When an O atom (bonded to 4 In; 3.04 Å from the defect) at an O vacancy holding one H (charge +1; as H on metal; the missing O was bonded to 2 In and 1 Ga; nearest metals Ga at 2.0 Å, In at 2.3 Å, In at 2.7 Å, Zn at 3.7 Å and Ga at 3.8 Å) in non-crystalline In–Ga–Zn oxide with [In]:[Ga]:[Zn] = 10:1:1 is calculated with DFT (r2SCAN) (remark: not checked against measurements; a learned potential made the glass; without the cell's charged background, about 0.2 eV higher per unit of positive charge; with the core hole its sign may differ), the O 1s XPS binding energy shift (initial-state approximation) referenced to the mean of all O sites in the defect-free film is 0.44 eV and the O 1s BE shift (initial state only, same atom, defective minus pristine) is 0.10 eV. When an O atom (neighbours Ga at 1.84 Å (which has 4 O), Zn at 1.90 Å (3 O), Zn at 1.95 Å (4 O); 2.86 Å from the defect) at an O vacancy (charge 0; the missing O was bonded to 4 Zn; nearest metals Zn at 1.6 Å, Zn at 1.7 Å, Zn at 1.7 Å, Zn at 2.0 Å and Zn at 3.1 Å) in amorphous ternary oxide containing gallium and zinc in a mole ratio of 1 to 5 (1 eV broadening, energy scale calibrated to ZnO's measured peak) is calculated with r2SCAN with half a core hole (remark: not checked against measurements; a learned potential made the glass), the cross section at the 1st of 3 maxima in the O K-edge NEXAFS spectrum is 1.02 Mb, the O K-edge XANES peak height (absolute cross section, 2nd of 3 peaks) is 0.93 Mb and the O K-edge absorption cross section at the 3rd of 3 peaks is 0.65 Mb. We ran RPBE on CoFe (Pm3̄m, cubic) and found that its a-axis length is 2.874 angstrom. Experimentally, CoFe (Pm-3m) has a = 2.86 Å (wairauite). We ran DFT (r2SCAN) on Se on O's site in monoclinic ZrO2 (P21/c) (on the O site with 4 Zr neighbours at a mean 2.21 Å, net spin 0 μB at charge +6 and 1 μB at charge +5, in a metastable form at charge +6) (remark: it has rearranged away from the named sites; one charge is never the lowest (negative U); an unsure charge correction; the carrier changes its orbital on the way; one vibration describes it poorly; the host also self-traps holes; such barriers missed their lab check, and real ones can be far lower) and found that its classical barrier for hole capture at charge state +5 (configuration-coordinate diagram) is 0.67 eV.